ωB97M-V//r2SCAN+rVV10 run on hydroxylated monoclinic ZrO2(-111), with 4.5 bridging OH per nm², reaction [C5H7O2]* + MoO2Cl2 → Cl* + [C5H7O2]MoO2Cl* at a full inhibitor layer of acetylacetone (enol) (bound by Hacac + OH* → C5H7O2* + H2O; 3.0 per nm²), less one molecule per cell,, 1.33 nm² cell (remark: not checked against measurements; the reference layer relaxed to a lower form) finished: transition-state energy (relative to the separated reactants) = -0.41 eV, activation barrier (from the adsorbed state) = 1.12 eV, reaction energy (from the separated reactants to the adsorbed products) = -0.90 eV